## CrW2, slab model of the (101) surface, about 12 Å thick ({310} on the underlying cubic axes), with Si for the outermost W
r2SCAN results
WF: 4.63 eV

## Sn2Cu (space group Pnma), (100) surface plane, 10.7 Å film
HSE06 results
WF: 4.36 eV